DFT results

Compound  System  Functional  Remark  Activation barrier from the adsorbed reactant [eV]
the reaction AlClF* → AlF* + Cl* on Al-terminated D023-ZrAl3(110)  -  optB88-vdW//rev-vdW-DF2  the same calculation in rev-vdW-DF2 missed its lab check  0.40
H loss from SiH3Cl* to form SiH2Cl* and H* on the Si-terminated (111) facet of C54-type TiSi2 already bearing 15.4 F adatoms per nm²  in-plane cell area 1.36 nm²  RPBE//rev-vdW-DF2  the surface itself rearranges; the layer rearranges into a lower form than its reference; the layer has a lower arrangement that the search missed; the barrier may be too high, as the path starts above the reactants' lowest state; counts from the reactant's rearranged layer; the top may be too high, as its layer is in a higher form than the reactant's; may include a further rebuilding of the surface  3.12
reaction Ru(cymene)(chd)* → Ru(cyclo[C(CH(CH2)(CH3))CHCHC(CH3)CHCH])(chd)* + H* on Ru(10-15) precovered with 5.9 CO per nm²  1.69 nm² cell, chd: 1,3-cyclohexadiene, cymene: p-cymene  RPBE//rev-vdW-DF2  an adsorbate's ring lies on the surface, and has nearly left its metal; the reactant is unbound in this method, so this means little  1.15
CHOH* → CH* + OH* on Hf/N-terminated HfN(100)  -  r2SCAN+rVV10//rev-vdW-DF2  the same calculation in rev-vdW-DF2 missed its lab check  0.39